amorphous InGaZnO4 quenched at 3 K/ps, Ga atom (bonded to 4 O; 3.38 Å from the defect) at an O vacancy holding one H (charge +1; as H on metal; the missing O was bonded to 1 In, 1 Ga and 1 Zn; nearest metals Ga at 1.9 Å, Zn at 1.9 Å, In at 2.2 Å, Ga at 3.5 Å and Ga at 3.5 Å) by HSE06 on r2SCAN geometries (remark: such values missed their lab check; a learned potential made the glass) -> quadrupole coupling C_Q of ⁷¹Ga 19.0 MHz
overall reaction W(CO)6(g) + 6 O3(g) → W(s) + 6 CO2(g) + 6 O2(g) by rev-vdW-DF2 (remark: this method missed its lab check, putting depositions too far uphill) -> electronic reaction energy -22.07 eV, reaction free energy with each gas at 1 bar (200 °C) -24.87 eV, reaction free energy with each gas at 1 bar (300 °C) -25.48 eV, reaction free energy with each gas at 1 bar (400 °C) -26.08 eV
reaction RhCl(CO)2* → Rh(CO)2* + Cl* on Si-terminated MnP-type RhSi(011) (axes b < a < c) precovered with 7.6 Cl per nm², surface cell area 1.58 nm² by rev-vdW-DF2 (remark: the layer rearranges into a higher form than its reference, and a lower one may exist) -> Rh-Cl distance in the transition state (breaking bond) 3.03 Å, magnitude of the transition state's imaginary frequency (rigid slab) 42 cm-1, net Bader charge on the adsorbate in the transition state -0.98 e, zero-point correction to the forward barrier -0.02 eV
splitting of surface-bound CH3CH2OH into surface-bound CH3CH2O and one H adatom on Mo(110) with C6H5C2H5 preadsorbed at an areal density of 1.7 nm⁻², 1.75 nm² cell, PhEt: ethylbenzene by harmonic transition-state theory on rev-vdW-DF2 (remark: this method missed its lab check on clean surfaces' barriers; the search may have missed a lower arrangement of the layer; any barrier to entering the layer is left out) -> log10 of the reaction probability per collision from the gas (300 °C, if the layer doesn't block it) 0.0
restructured form of amorphous SiO2 with F, one impact of a neutral 5 eV O atom, normal incidence, aim point 0.1 Å from the highest-lying Si, line–atom distances 0.89 Å (F, 0.8 Å above top) and 0.10 Å (Si, 0.4 Å below top), 0 K slab, depth = distance below the highest host atom, negative when above by r2SCAN molecular dynamics (remark: one trajectory, not a mean; a learned potential made the glass) -> distance from the projectile to its nearest atom (at 1.2 fs) 2.85 Å, distance from the projectile to its nearest atom (at 9.3 fs) 2.26 Å, distance from the projectile to its nearest atom (at 17.7 fs) 1.73 Å, distance from the projectile to its nearest atom (at 21.9 fs) 1.61 Å, distance from the projectile to its nearest atom (at 30.7 fs) 1.72 Å, distance from the projectile to its nearest atom (at 45 fs) 1.70 Å
ordered Hf0.5Zr0.5O2 (space group Pc), O_{i}-Si_{Hf}, polar orthorhombic phase, Hf and Zr in alternate (001) planes, charge -2, at a 3-fold site of O, C1 symmetry, atom: the defect's Si, with 4 O as neighbours by r²SCAN -> on-site force constant (stiffest axis, with all other atoms held) 35.8 eV/Å², on-site force constant (middle axis, with all other atoms held) 34.8 eV/Å², on-site force constant (softest axis, with all other atoms held) 30.7 eV/Å²
reaction between adsorbed Al(N(CH3)2)2 and adsorbed NiCl2 yielding Al(N(CH3)2)2Cl and NiCl adsorbates on aluminum-terminated Ni2Al3(10-11) by r2SCAN+rVV10//rev-vdW-DF2 (remark: this method puts whole depositions too far uphill) -> reaction energy (each species adsorbed separately) -0.49 eV
rutile SnO2, Ag_{Sn}, spin-polarized, total moment 2 μB at charge state -1 and 1 μB at charge state -2 by r²SCAN (remark: one charge would lose its carrier to a band) -> mass-weighted displacement ΔQ between the charge states (-1/-2) 1.36 amu^½ Å, largest displacement of an atom between the charge states (-1/-2) 0.12 Å
diamond cubic Si, Te_{Si}-Sb_{Si}, most stable geometry for each charge state by r²SCAN -> relaxation volume (charge 0) 22.5 Å³, slope of the formation energy with tensile biaxial strain in the (001) plane (charge 0) -172 meV/%, slope of the formation energy with tensile strain under uniaxial stress along [110] (charge 0, minimum over orientations) -96 meV/%, slope of the formation energy with tensile strain under uniaxial stress along [110] (charge 0, maximum over orientations) -65 meV/%
bare r-TiO2(110) (rutile phase), surface O atom (bonded to H and 2 Ti; donating an H bond to N; level with the adsorbate-free surface's top heavy atom) beside the adsorbed product of the step NH3 → NH2* + H* (NH3 dissociates at a bond to H), coverage 0.87 × 10¹⁴ cm⁻² by HSE06 ΔSCF on r2SCAN+rVV10 geometries (remark: the product may have lower forms) -> core-level O 1s binding energy (from the vacuum level of the adsorbate-free surface, calibrated to one measured line) 536.98 eV, core-level O 1s binding-energy shift (relative to the substrate's own line) 0.84 eV
cubic GaP, Pt_{Ga}, charge -2, spin 1/2, about Cs symmetry, nucleus: P with 3 Ga at 2.31 to 2.33 Å and 1 Pt at 2.32 Å, 2.32 Å from the atom with the most spin, mean of 2 alike by r2SCAN on HSE06 geometries (remark: the isotropic part lacks core polarization) -> isotropic ³¹P hyperfine coupling a 38.1 MHz, axial ³¹P hyperfine coupling b (A∥ = a + 2b) 13.0 MHz
a-In-Zn-O (cation ratio In:Zn = 1:1), O atom (bonded to 3 In and 1 Zn; 2.47 Å from the defect) at an O vacancy (charge +2; the missing O was bonded to 4 In; nearest metals In at 2.3 Å, In at 2.5 Å, In at 2.7 Å, In at 2.8 Å and Zn at 3.1 Å) by r²SCAN (remark: not checked against measurements; a learned potential made the glass; includes a lasting rearrangement of the glass; without the cell's charged background, about 0.2 eV higher per unit of positive charge; with the core hole its sign may differ) -> initial-state O 1s binding-energy shift (relative to its element's mean in the defect-free film) 0.03 eV, initial-state O 1s binding-energy shift (relative to the same atom without the defect) 0.22 eV
amorphous indium gallium zinc oxide with an atomic ratio of In:Ga:Zn = 1:4:1, O atom (bonded to 1 In, 1 Ga and 1 Zn; to 1 In, 2 Ga and 1 Zn without the defect; 2.98 Å from the defect) at an O vacancy with one H 2.6 Å away (charge -1; as H on metal; the missing O was bonded to 1 In and 2 Ga; the metals nearest to the vacant site are Ga at 1.4 Å, In at 1.9 Å, Ga at 2.1 Å, Zn at 3.1 Å and Ga at 3.4 Å) by r²SCAN (remark: such values missed their lab check; a learned potential made the glass; metals trap two of the electrons, and in HSE06 such forms are almost never as stable as charge +1; the sign means little, as η is near 1) -> quadrupole coupling C_Q of ¹⁷O -4.73 MHz, field-gradient asymmetry η 0.90
O vacancy near the amorphous SiO2/β-Ga2O3(-201) interface, 5.1 Å into the amorphous SiO2 from interface 1, total charge 0, reaction: Si-Si + H2 → Si-H + H-Si by r2SCAN+rVV10 (remark: one path at one site in one model; not checked against measurements) -> energy of the transition state relative to the neutral site alone and H2 in the gas 2.11 eV, energy of the final state relative to the neutral site alone and H2 in the gas -0.42 eV
solid Os(cod)(C7H7F) (C7H7F has SMILES Cc1ccc(F)cc1), molecular crystal, SG P21/c, 4 f.u./primitive cell, hypothetical packing from the Ru analog, disordered structure modeled as ordered by r2SCAN-D4//rev-vdW-DF2 (remark: the same calculation in rev-vdW-DF2 missed its lab check on differences between like compounds; melting and decomposition are ignored; this method overstates metal-organics' vapor pressures, on average over tenfold) -> log10 of the vapor pressure in Pa (25 °C) -1.0, log10 of the vapor pressure in Pa (75 °C) 1.5, log10 of the vapor pressure in Pa (125 °C) 3.3, log10 of the vapor pressure in Pa (175 °C) 4.8, sublimation temperature at a vapor pressure of 1 Torr 364 K
a-In-Zn-O (cation ratio In:Zn = 2:1), In atom (bonded to 5 O and 1 H; to 6 O without the defect; 2.00 Å from the defect) at an O vacancy holding one H (charge -1; as H on metal; the missing O was bonded to 3 In; nearest metals In at 1.9 Å, In at 2.0 Å, In at 2.7 Å, Zn at 3.0 Å and Zn at 3.1 Å) by HSE06 on r2SCAN geometries (remark: such values missed their lab check, which had only other elements; a learned potential made the glass; it may ionize in a larger cell; metals trap two of the electrons, and in HSE06 such forms are almost never as stable as charge +1) -> quadrupole coupling C_Q of ¹¹⁵In -241 MHz
a Si dangling bond (backed by two C and one O) near the interface of SiO2 on 3C-SiC(001), 0.8 Å into the 3C-SiC from interface 1, total charge 0, reaction: Si• + HF → Si-F + H by LC-ωPBE (remark: one path at one site in one model; the released atom ends up bonded, not free; not checked against measurements) -> energy of the initial state relative to the neutral dangling bond alone and HF in the gas -0.14 eV, energy of the transition state relative to the neutral dangling bond alone and HF in the gas 1.41 eV
Al at the coherent Ir(111)/Ru(0001) interface, 1 solute per 0.77 nm², 1:1 surface unit cell match, twist angle 0°, Ru strain 0.5% and 0.5% by r²SCAN (remark: not checked against measurements; an idealized interface, with no sites tried inside the Ru; the conductor would break within itself first) -> free-surface segregation energy from a substitutional site in bulk Ir (negative if bound) (solute on the Ir fracture surface) -0.36 eV
(0001)-oriented β-Si3N4 with a mixed surface termination of F (6.0 per nm²) and NH (6.0 per nm²), reaction Si* + F* + Hacnac(g) → Si(acnac)* + HF(g) (acnac = 4-iminopent-2-en-2-olate) at a top Si atom (originally bonded to 3 N and 1 F), 1.50 nm² surface cell by RPBE//r2SCAN+rVV10 (remark: not checked against measurements) -> reaction energy of the ligand's uptake 1.66 eV
Al vacancy near the interface of SiO2 on the polar faces of Al0.25Ga0.75N, 0.6 Å into the Al0.25Ga0.75N from interface 1, the metal face, (0001), of Al0.25Ga0.75N against SiO2, at a site bonded to 3 N + 1 O, Fermi level at the VBM of Al0.25Ga0.75N, against fcc Al by HISS (remark: one site in one model; a broken-symmetry spin state; a hybrid's energy for a metal is a doubtful reference; not checked against measurements) -> formation energy (charge 0) 7.84 eV
amorphous HfO2 with 6.7 OH per nm², then with OH replaced by Br at 3.3 per nm², recoil ejection of Hf from the surface, kick along the outward normal to the Hf atom, which has 5 Hf-O and 2 Hf-Br bonds to the surface and lies 3.55 Å below the highest atom, 1.19 nm² cell at 0 K, one trajectory after a recoil of 22.43 eV, the departing fragment being the kicked atoms with any ligands that hung on them, less any that have broken away by r2SCAN molecular dynamics (remark: may be off, as the trajectory didn't conserve energy well; a learned potential made the glass) -> rise of the departing fragment (at 11.8 fs) 0.57 Å, rise of the departing fragment (at 22.3 fs) 1.03 Å, rise of the departing fragment (at 35.8 fs) 1.55 Å, rise of the departing fragment (at 49.3 fs) 2.03 Å, rise of the departing fragment (at 64.64 fs) 2.53 Å, rise of the departing fragment (at 80.17 fs) 3.01 Å
Al(acac)(CH3)2 adsorbed on Al/Cu-terminated θ-CuAl2(101), acac: acetylacetonate by optB88-vdW//rev-vdW-DF2 (remark: the same calculation in rev-vdW-DF2 missed its lab check) -> adsorption energy (negative if bound) -1.31 eV, formation energy (against Al(s), CH4(g), H2O(g) and H2(g)) 3.00 eV
rearranged form of hydroxylated hexagonal La2O3(0001), with OH, after adsorbing 5.0 HF per nm², removal of one surface atom as H2O(g), 1.20 nm² cell by rev-vdW-DF2//r2SCAN+rVV10 (remark: not checked against measurements; a rebuilt layer, which a real surface needn't reach; an upper bound) -> removal energy (at the easiest site found, with any ligands taken from the surface) 1.59 eV
H-terminated Ge(111) (one H per surface Ge atom), etch step (*Ge)GeBr3 + HCl(g) → *GeH + GeBr3Cl(g) (HCl breaking the last Ge-Ge back bond), 1.25 nm² surface cell by HSE06-D3(BJ)//r2SCAN+rVV10 (remark: not checked against measurements) -> adsorption energy before reaction (negative if bound) -0.29 eV, reaction energy (from the separated reactants to the separated products) 0.76 eV, reaction energy (from the separated reactants to the adsorbed products, before desorption) 0.24 eV, desorption energy of the gaseous product 0.52 eV
CuInP2S6-type monolayer of CuAlP2Se6, uniform polarization reversal at fixed lattice, starting with the dipole pointing up, s is the path length over all atoms by r2SCAN+rVV10 (remark: not checked against measurements) -> electrostatic potential step at s = 0.25 Å (vacuum above minus below) 0.45 V, electrostatic potential step at s = 0.5 Å (vacuum above minus below) 0.36 V, electrostatic potential step at s = 0.76 Å (vacuum above minus below) 0.24 V, electrostatic potential step at s = 1.01 Å (vacuum above minus below) 0.12 V, electrostatic potential step at s = 1.27 Å (vacuum above minus below) 0.00 V
Ru(0001) surface with a 1/4 ML p(2×2) oxygen adlayer in hcp hollow sites, surface Ru atom (bonded to O and 9 Ru, and to C of the adsorbate; 1.1 Å below the adsorbate-free surface's top heavy atom; one of 2 alike) beside intact adsorbed CF2, coverage 0.99 × 10¹⁴ cm⁻² by PBEsol ΔSCF on r2SCAN+rVV10 geometries (remark: its lab check passed, but had no case like this; at best metastable, as a reacted form is lower) -> core-level Ru 3d5/2 binding energy (from the Fermi level, calibrated to one measured line) 280.06 eV, core-level Ru 3d5/2 binding-energy shift (relative to the substrate's own line) 0.07 eV
Mo(NH2)(CO)5_ads → Mo(NH2)(CO)4_ads + CO_ads on Mo2N(001) (β phase, Mo/N surface termination) by optB88-vdW//rev-vdW-DF2 (remark: the same calculation in rev-vdW-DF2 missed its lab check; only an estimate, as no saddle converged) -> activation barrier from the adsorbed reactant 0.10 eV
clean Pt(111), surface Pt atom (bonded to 9 Pt, and to N and Hf of the adsorbate; 0.3 Å above the adsorbate-free surface's top heavy atom) beside the adsorbed product of the step Hf(NMe2)4 → Hf(NMe2)3* + NMe2*, coverage 0.94 × 10¹⁴ cm⁻² by r2SCAN ΔSCF on r2SCAN+rVV10 geometries (remark: its lab check passed, but had no case like this; the program warned about the relaxation's electronic state; the product may have lower forms) -> core-level Pt 4f7/2 binding energy (from the Fermi level, calibrated to one measured line) 71.33 eV, core-level Pt 4f7/2 binding-energy shift (relative to the substrate's own line) 0.27 eV, initial-state part of the Pt 4f7/2 shift (relative to the substrate's own line) 0.10 eV, final-state (screening) part of the Pt 4f7/2 shift (relative to the substrate's own line) 0.17 eV
amorphous Ga-Zn oxide (Ga:Zn = 2:1), Ga atom (bonded to 4 O; 3.88 Å from the defect) at interstitial H (charge -1; as a hydroxyl; nearest metals Ga at 2.2 Å, Ga at 2.2 Å, Zn at 2.4 Å, Ga at 2.9 Å and Ga at 3.1 Å) by r²SCAN (remark: not checked against measurements; a learned potential made the glass; metals trap two of the electrons; without the cell's charged background, about 0.2 eV higher per unit of positive charge; with the core hole its sign may differ) -> initial-state Ga 1s binding-energy shift (relative to its element's mean in the defect-free film) -0.01 eV, initial-state Ga 1s binding-energy shift (relative to the same atom without the defect) -0.10 eV
Si on Hf's site near the interface of monoclinic HfO2(001) on amorphous SiO2, site 5.8 Å inside monoclinic HfO2, counted from interface 1, coordinated to 7 O by HSE (remark: one site in one model; this method missed its lab check) -> transition level above valence band of monoclinic HfO2 (0/-1) 4.93 eV, transition level below conduction band of monoclinic HfO2 (0/-1) 0.75 eV, transition level above valence band of amorphous SiO2 (0/-1) 5.49 eV, transition level below conduction band of amorphous SiO2 (0/-1) 1.98 eV, transition level above valence band of monoclinic HfO2 (-1/-2) 4.95 eV, transition level below conduction band of monoclinic HfO2 (-1/-2) 0.74 eV
gas-phase ion-pair formation e⁻ + ScCl2(OtBu) → ScCl(OtBu)⁺ + Cl⁻ + e⁻ by r2SCAN-D4//ωB97X-D3(BJ) (remark: not checked against measurements) -> thermochemical threshold energy at 0 K 7.78 eV
bixbyite Y2O3, F_{O}-Ca_{Y}, charge +1, spin 1/2, on the Y site with 6 O at a mean 2.28 Å, about C1 symmetry, nucleus: Y with 6 O at 2.22 to 2.31 Å, 2.31 Å from the atom with the most spin by r2SCAN on HSE06 geometries -> net spin on the atom (in its Voronoi cell) -0.011 electrons